When zinc-blende GeC [F-43m] (+3% biaxial strain in the (001) plane, other dimensions held) is calculated with DFT (PBEsol), the static dielectric constant ε$_{0}$ is 11.7.
We ran DFT (PBEsol) on ordered Cd$_{0.5}$Zn$_{0.5}$S [P3m1] (remark: doubtful) and found that its static dielectric constant ε$_{0}$ is 9.5.
We ran PBE+D3(BJ) on ordered AlAs$_{0.5}$P$_{0.5}$ [P$\bar{4}$m2] and found that its static dielectric constant ε$_{0}$ is 10.7.
Experiment gives unstrained La2O3 (hexagonal, P-3m1) a static permittivity of 30. We ran revPBE on hexagonal La2O3 [P-3m1] (+3% biaxial strain in the (0001) plane, other dimensions held) and found that its static dielectric constant ε$_{0}$ is 71.7.